Cl$_2$ on the bare InP(110) surface (undissociated, 0.68 molecules/nm²) was studied in HSE06-D3//r²SCAN+rVV10 (remark: the same calculation in r2SCAN+rVV10 missed its lab check; at best metastable, as a reacted form is lower in r2SCAN+rVV10), where its E$_{ads}$ (negative for stable adsorption) equals -0.45 eV.
Within transition-state theory on rev-vdW-DF2//r²SCAN+rVV10, tetrakis(dimethylamido)hafnium adsorbed on a full inhibitor layer of diethyl sulfide (bound by Et2S → C2H5S* + C2H5*; 2.7 per nm²) on W(110) (clean surface) (surface cell area 1.48 nm²) (remark: not checked against measurements; with estimated vibrations) is found to have a log10(k$_{des}$/s⁻¹) for molecular desorption at 150 °C of 12.9.